| Crystal | System | Theory | Remark | Result |
|---|---|---|---|---|
| 4H-SiC | Ta replacing C, 4H polytype, quasi-cubic (k) C site, charge +1, Ta relaxed off the site, no free-carrier scattering, 1e20 defects/cm³ | PBEsol (partly with r²SCAN force constants) + T-matrix and Boltzmann transport | the same calculation in r2SCAN missed its lab check on dopants that give free carriers; from a small supercell, whose images affect the defect strongly | average phonon-defect relaxation rate 1/τ at 2 THz, mass mismatch only 5.0 ns⁻¹; average phonon-defect relaxation rate 1/τ at 3 THz, mass mismatch only 69 ns⁻¹; average phonon-defect relaxation rate 1/τ at 4 THz, mass mismatch only 760 ns⁻¹; average phonon-defect relaxation rate 1/τ at 6 THz, mass mismatch only 120 ns⁻¹; average phonon-defect relaxation rate 1/τ at 8 THz, mass mismatch only 60 ns⁻¹; average phonon-defect relaxation rate 1/τ at 12 THz, mass mismatch only 86 ns⁻¹ |
| alpha-Ga$_{2}$O$_{3}$ | In replacing Ga, neutral, 1e20 defects/cm³ | HSE06 (partly with r²SCAN force constants) + T-matrix and Boltzmann transport | the same calculation in r2SCAN missed its lab check | average phonon-defect relaxation rate 1/τ at 1.5 THz, mass mismatch only 0.12 ns⁻¹; average phonon-defect relaxation rate 1/τ at 2 THz, mass mismatch only 0.50 ns⁻¹; average phonon-defect relaxation rate 1/τ at 3 THz, mass mismatch only 6.2 ns⁻¹; average phonon-defect relaxation rate 1/τ at 4 THz, mass mismatch only 27 ns⁻¹; average phonon-defect relaxation rate 1/τ at 6 THz, mass mismatch only 20 ns⁻¹; average phonon-defect relaxation rate 1/τ at 8 THz, mass mismatch only 20 ns⁻¹ |